DFT results

Q: What does DFT-r2SCAN give for a freestanding 0.73-nm-thick (100)-oriented thin film of PtAl (No. 198) (6 layers, Al/Pt on both surfaces, cut plane 0.92 Å above the next Al/Pt layer, 4.2 N per nm² as an ordered adlayer on the top surface, 300 K, current ∥ less conductive in-plane <100>, atom-resolved via projection onto atomic spheres) (remark: the adsorbed layer is unstable against desorbing as molecules)?
A: The fraction of the ballistic conductance carried by layer 6 from the top (Al/Pt) is 18.4 %.

Task: estimate the DFT-r2SCAN result for a freestanding 0.66-nm-thick (110)-oriented thin film of Os$_2$Al$_3$ (No. 139) (3-layer slab at 300 K, current in the [1$\bar{1}$0] direction, from site projections within atomic spheres).
Answer: fraction of the ballistic conductance carried by layer 1 from the top (Al/Os) 38.9 % and fraction of the ballistic conductance carried by layer 2 from the top (Al/Os) 22.1 %